Simulation summary

Calculations on AgCl6RbSi [P312] (at a pressure of 2 GPa) with r²SCAN yield a median optical transition energy of 10.06 eV.
With rev-vdW-DF2, we obtain for ZrSe3 [P21/m] a median optical transition energy of 3.356 eV.
With r²SCAN, we obtain for AuCa2IO2 [R-3m] (biaxially strained by +1.5% in the (10-10) plane) a median optical transition energy of 6.967 eV, an elastic strain energy of 2.803 meV atom⁻¹ and a ⟨σ_∥⟩ (tension positive) of 1.491 GPa.
Calculations on Mg4SSe2Te [Fmm2] with HSE06 yield a median optical transition energy of 7.036 eV.
With PBEsol, we obtain for GeO5PbTi [C2/c] (at a pressure of 16 GPa) a median optical transition energy of 6.119 eV.
Calculations on Al2As3In4Sb3 [P-4m2] with TASK yield a median optical transition energy of 4.456 eV.
With PBEsol, we obtain for F4Tl2Zn [I4/mmm] ((001) in-plane biaxial strain of +2%, no out-of-plane cell relaxation) a median optical transition energy of 7.128 eV, an elastic strain energy of 3.036 meV atom⁻¹ and a ⟨σ_∥⟩ (tension positive) of 1.921 GPa.
With r2SCAN-L, we obtain for Al2In3Sb5 [R3m] a median optical transition energy of 3.246 eV.
With HLE16, we obtain for CuGaOS [P21/c] a median optical transition energy of 7.227 eV.
With r²SCAN, we obtain for anatase titanium dioxide (-1.5% [100] uniaxial strain) a median optical transition energy of 5.932 eV, an elastic strain energy of 2.179 meV atom⁻¹ and a uniaxial stress (+ tensile, − compressive) of -3.933 GPa.
With SCAN, we obtain for chalcopyrite magnesium silicon arsenide ((100) in-plane biaxial strain of -4.5%, no out-of-plane cell relaxation) a median optical transition energy of 4.813 eV, an elastic strain energy of 48.51 meV atom⁻¹ and a ⟨σ_∥⟩ (tension positive) of -8.074 GPa.
With B1WC, we obtain for AgGaOS [P1] (ordering with P1 symmetry, 60% of pairs unlike) (remark: doubtful: a label or description may not fit the structure that was computed) a median optical transition energy of 7.225 eV.